Simulation summary

With HSE06, we obtain for F substituting for O (site 1 of 4) in KLa2TaO6 [C2/m] (1 in 24) a calculated maximum gap around the Fermi energy of 4.062 eV, a calculated energy separation between the highest filled and lowest empty states of 1.142 eV, a total spin moment per cell of 1 μB and a maximum spin magnetic moment on a single atom of 0.048 μB.
With r²SCAN, we obtain for In3Pd4Mg2 [No. 164] a density of states within about 0.2 eV of the Fermi energy of 0.357 states/eV per atom.
With r²SCAN, we obtain for GaCdCuS3 [No. 8] a calculated E_g of 0.67 eV.
Calculations on the NiPdSb(110) surface [No. 216] (4.1 Å film) with HISS yield a calculated E_g of 0.00 eV.